Computed values

We ran B2GP-PLYP-D3(BJ)//ωB97X-D3(BJ) on the gas-phase electron-impact dissociative ionization Li(allyl) + e⁻ → allyl⁺ + Li + 2e⁻ (remark: not checked against measurements) and found that its 0 K thermochemical threshold energy is 10.09 eV. We ran r2SCAN meta-GGA on cubic iridium (Ir) in Fm-3m (under (110)[1-10] shear, all other stress components relaxed) (remark: past the first instability in r2SCAN) and found that its shear stress (true) at 31.5% applied shear strain is 30.9 GPa. We ran r2SCAN meta-GGA on an O atom (neighbours Ga at 1.77 Å (which has 3 O), Ga at 1.86 Å (4 O); 2.76 Å from the defect) at an O vacancy (charge +1; the missing O was bonded to 2 Ga and 1 Zn; nearest metals Ga at 1.9 Å, Zn at 2.0 Å, Ga at 2.2 Å, Ga at 3.7 Å and Zn at 3.9 Å) in amorphous In-Ga-Zn oxide (In:Ga:Zn = 1:3:2) (remark: a learned potential made the glass; this form is never the stable one in HSE06) and found that its l = 0 component of the spin population in the atom's PAW augmentation sphere is 0.004 electrons and its p-orbital spin population in the atom's PAW sphere is 0.048 electrons. We ran r²SCAN+rVV10 on tetrakis(dimethylamido)hafnium adsorbed on a full inhibitor layer of 1,2,4-triazole (bound by triazole + OH* → C2H2N3* + H2O; 4.2 per nm²), less one molecule per cell, on OH-terminated amorphous HfO2 (6.7 OH nm⁻²) (surface cell area 1.19 nm²) (remark: not checked against measurements; one patch of a glass that a learned potential made) and found that its adsorption energy of the intact molecule, negative when bound is -1.23 eV. We ran r2SCAN meta-GGA on potassium hopping between interstitial positions in diamond-cubic germanium in Fd-3m (path: the lowest for long-range travel, charge +1) (remark: this method missed its lab check) and found that its minimum eigenvalue of ΔPij = Pij(saddle) − ⟨Pij(ground state)⟩, averaged over orientations, P being the elastic dipole tensor (positive for expansion) is -10.2 eV, its intermediate principal value of the saddle-point elastic dipole tensor relative to the orientation-averaged ground state (positive = expansive) is 8.1 eV and its max. principal value of the migration dipole tensor, transition state minus orientational average of the ground state (> 0 for expansion) is 8.1 eV. When an O atom (neighbours Ga at 1.89 Å (which has 4 O), Zn at 2.04 Å (4 O), In at 2.19 Å (5 O), In at 2.36 Å (6 O)) in a-InGaZnO4 (melt-quench model no. 1, without defects, 1 eV smearing, energy calibration from the experimental ZnO peak position) is calculated with LAK with a full core hole on r²SCAN geometries (remark: such values missed their lab check; a learned potential made the glass), the E_onset (O K-edge, σ = 0.25 Mb) is 532.05 eV, the centroid energy of the O K-edge absorption spectrum between 528 and 548 eV is 538.30 eV, the O K-edge XAS peak position (1st of 4 peaks) is 533.8 eV, the E_peak (O K-edge XAS, 2nd of 4 peaks) is 536.4 eV, the hν at O K-edge XAS peak 3 of 4 is 538.3 eV and the E_peak (O K-edge XAS, peak 4 of 4) is 544.5 eV. We ran PW6B95-D3(BJ)//ωB97X-D3(BJ) on the oxidative addition step Rh(acac)(CO) (g) + SiH2Cl2 (g) → Rh(SiH2Cl)(acac)Cl(CO) (g) (acac: acetylacetonate) (remark: the same calculation in ωB97M-V missed its lab check on activation energies) and found that its 298 K enthalpy of the transition structure for elementary step 2 of 2 on the singlet PES relative to infinitely separated reactants is -89.0 kJ mol⁻¹. We ran B2GP-PLYP-D3(BJ)//ωB97X-D3(BJ) on the gas-phase dissociative electron attachment e⁻ + RhCl2Br → RhCl2⁻ + Br (remark: not checked against measurements; a ground state's spin is unsure) and found that its 0 K thermochemical threshold energy is -1.58 eV.